Crystal; Space group; Functional; Modulus of elasticity in shear [GPa]; Elastic modulus [GPa]; Poisson's ratio σ; Mass density [g cm⁻³]; Bulk modulus under hydrostatic loading [GPa]; Universal anisotropy index A^U
ZnNiMnO4; P4122; r2SCAN+U; 74.3; 197; 0.33; 5.69; 190; 0.39
RhPt2; I4/mmm; r2SCAN; 96.4; 256; 0.33; 18.3; 251; 0.44